First-principles data

- YInN2 (space group R-3m), at 3 GPa: PBEsol static dielectric constant 33.9
- 2H-SiC (space group P63mc): PBE static dielectric constant 10.6 [experimental value: SiC (hexagonal, P63mc): static permittivity = 10 (300 K)]
- ilmenite NaSbO₃, +2.4% equibiaxial strain in (0001), other strain components zero: PBE static dielectric constant 8.9
- cubic Li₃Sb, -2.4% (111) biaxial strain: PBE static dielectric constant 20.4
- Mg₂ZnO₃ (space group P3̄m1), -1.5% uniaxial deformation along [0001]: r²SCAN static dielectric constant 13.0
- WS₂ (space group P6₃/mmc), +3% strain along the [112̄0] axis, no transverse cell relaxation: PBE+D3(BJ) static dielectric constant 11.8
- ScIn3N4 (space group P3m1): PBEsol (remark: doubtful) static dielectric constant 15.0
- 1T-HfS2 (space group P-3m1), -1.5% biaxial strain in the (0001) plane: PBE+D3(BJ) static dielectric constant 31.2 [experimental value: unstrained HfS2 (CdI2 type, P-3m1): static permittivity = 20.5 (in the basal plane, 298 K, infrared reflectance)]
- α-quartz BeF₂: PBEsol static dielectric constant 3.4
- NaMgP (space group P63mc), +1.5% biaxial strain in the (0001) plane: LDA (remark: doubtful) static dielectric constant 11.4
- wurtzite ZnSe (space group P63mc): RPBE+U static dielectric constant 10.0 [experimental value: ZnSe (F-43m): static permittivity = 9.2 (300 K)]
- KBaZrNbO₆ (space group F4̄3m): PBEsol static dielectric constant 117.7
- zinc-blende CdS: PBEsol (remark: doubtful) static dielectric constant 9.9 [experimental value: CdS (P63mc): static permittivity = 9.53 (single crystal, SAW substrate)]
- MgScGaSnN₄ (space group Pm): PBEsol (remark: doubtful) static dielectric constant 11.8
- LiOH (space group R3m), -1.5% uniaxial strain along [0001]: r²SCAN static dielectric constant 7.3
- ordered Sc₀.₅In₀.₂₅Al₀.₂₅N (space group Pmmm), at a pressure of 20 GPa: PBEsol (remark: doubtful) static dielectric constant 43.7
- LiSbTe₂ (space group R3̄m): PBEsol (remark: doubtful) static dielectric constant 98.5
- HCdOBr (space group P6₃mc): PBE static dielectric constant 9.3
- Li₃SrAlTe₄ (space group P4̄3m): PBE static dielectric constant 9.4
- MgLa2P2Te (space group P-6m2): PBE (remark: doubtful) static dielectric constant 20.2
- wurtzite MgO: PBE static dielectric constant 6.2 [experimental value: MgO (Fm-3m): static permittivity = 9.8 (at 10 GHz)]
- AlAs: PBE static dielectric constant 11.6 [experimental value: static permittivity = 10.1 (zincblende, 298 K)]
- cubic RbCdF3 (space group Pm-3m), on the lattice of CsCdF3: PBEsol static dielectric constant 21.8
- CaF2 (space group Pnma): PBE static dielectric constant 13.1 [experimental value: CaF2 (Fm-3m): static permittivity = 6.7]